DFT results

| crystal | space group | case | functional | remark | calculated electronic band gap [eV] |
|---|---|---|---|---|---|
| Zr3PdCu2Al3 | P-62m | - | hybrid DFT (HSE06) | - | 0.00 |
| GeZr2S3Se3 | P3m1 | +0.75% biaxial strain in the (10-10) plane | DFT (r2SCAN) | doubtful: the gap is so narrow that the bands may be crossed or inverted | 0.12 |
| InAsS | P21/m | +2.4% uniaxial strain along [100] | BEEF-vdW | - | 0.00 |
| CaLa2Al2 | Cmmm | - | hybrid DFT (HSE06) | - | 0.00 |